We ran r2SCAN+rVV10 on K4TlI5 in I4/m and found that its bulk modulus divided by modulus of rigidity is 2.13, its compressional wave velocity is 2.50 km s⁻¹, its shear-wave speed cs is 1.35 km s⁻¹, its average sound velocity is 1.50 km s⁻¹, its Debye temperature is 128 K and its lower limit of lattice thermal conductivity is 0.24 W/mK.
We ran r2SCAN+rVV10 on Ba4Sb2O in I4mm and found that its bulk modulus divided by modulus of rigidity is 1.75, its compressional wave velocity is 3.49 km s⁻¹, its shear-wave speed cs is 1.99 km s⁻¹, its average sound velocity is 2.21 km s⁻¹, its Debye temperature is 199 K and its lower limit of lattice thermal conductivity is 0.38 W/mK.
We ran r2SCAN+U on LiNbO3-type FeScO3 and found that its bulk modulus divided by modulus of rigidity is 2.28, its compressional wave velocity is 8.25 km s⁻¹, its shear-wave speed cs is 4.34 km s⁻¹, its average sound velocity is 4.85 km s⁻¹, its Debye temperature is 652 K and its lower limit of lattice thermal conductivity is 1.9 W/mK.
We ran DFT-r2SCAN on Cu2S in Pnma and found that its bulk modulus divided by modulus of rigidity is 3.17, its compressional wave velocity is 4.04 km s⁻¹, its shear-wave speed cs is 1.90 km s⁻¹, its average sound velocity is 2.14 km s⁻¹, its Debye temperature is 258 K and its lower limit of lattice thermal conductivity is 0.71 W/mK. When Cu2S (phase not stated) is measured, the Debye temperature is 145 K.
When intermetallic Ca3PtAu2 in Cmmm is calculated with DFT-r2SCAN (remark: metallic, and in good metals electrons carry most of the heat), the bulk modulus divided by modulus of rigidity is 2.34, the compressional wave velocity is 3.32 km s⁻¹, the shear-wave speed cs is 1.73 km s⁻¹, the average sound velocity is 1.94 km s⁻¹, the Debye temperature is 204 K and the lower limit of lattice thermal conductivity is 0.47 W/mK.
When Zn2MnTe3 in P3m1 is calculated with r2SCAN+rVV10, the bulk modulus divided by modulus of rigidity is 2.51, the compressional wave velocity is 3.70 km s⁻¹, the shear-wave speed cs is 1.89 km s⁻¹, the average sound velocity is 2.11 km s⁻¹, the Debye temperature is 205 K and the lower limit of lattice thermal conductivity is 0.44 W/mK.
When yttrium zirconium aluminum nitride (Y2ZrAlN) in P4/mmm is calculated with DFT-r2SCAN (remark: metallic, and in good metals electrons carry most of the heat), the bulk modulus divided by modulus of rigidity is 1.47, the compressional wave velocity is 6.35 km s⁻¹, the shear-wave speed cs is 3.79 km s⁻¹, the average sound velocity is 4.20 km s⁻¹, the Debye temperature is 458 K and the lower limit of lattice thermal conductivity is 1.0 W/mK.
When lithium manganese tin selenide (Li4MnSn2Se7) in Cc is calculated with r2SCAN+rVV10, the bulk modulus divided by modulus of rigidity is 2.54, the compressional wave velocity is 3.51 km s⁻¹, the shear-wave speed cs is 1.78 km s⁻¹, the average sound velocity is 2.00 km s⁻¹, the Debye temperature is 203 K and the lower limit of lattice thermal conductivity is 0.46 W/mK.
When Ba2CaAsO6 in Fm-3m is calculated with DFT-r2SCAN (remark: metallic, and in good metals electrons carry most of the heat), the bulk modulus divided by modulus of rigidity is 1.92, the compressional wave velocity is 5.98 km s⁻¹, the shear-wave speed cs is 3.32 km s⁻¹, the average sound velocity is 3.70 km s⁻¹, the Debye temperature is 456 K and the lower limit of lattice thermal conductivity is 1.2 W/mK.
We ran DFT-r2SCAN on intermetallic ErCuAl in P-62m (remark: metallic, and in good metals electrons carry most of the heat) and found that its bulk modulus divided by modulus of rigidity is 1.99, its compressional wave velocity is 4.48 km s⁻¹, its shear-wave speed cs is 2.46 km s⁻¹, its average sound velocity is 2.74 km s⁻¹, its Debye temperature is 309 K and its lower limit of lattice thermal conductivity is 0.75 W/mK.
We ran DFT-r2SCAN on LaCu2AsN in Cmcm (remark: metallic, and in good metals electrons carry most of the heat) and found that its bulk modulus divided by modulus of rigidity is 1.99, its compressional wave velocity is 5.17 km s⁻¹, its shear-wave speed cs is 2.84 km s⁻¹, its average sound velocity is 3.16 km s⁻¹, its Debye temperature is 377 K and its lower limit of lattice thermal conductivity is 0.97 W/mK.
We ran r2SCAN+rVV10 on Sn8Te4Se3S in R-3m and found that its bulk modulus divided by modulus of rigidity is 1.62, its compressional wave velocity is 3.89 km s⁻¹, its shear-wave speed cs is 2.26 km s⁻¹, its average sound velocity is 2.51 km s⁻¹, its Debye temperature is 244 K and its lower limit of lattice thermal conductivity is 0.50 W/mK.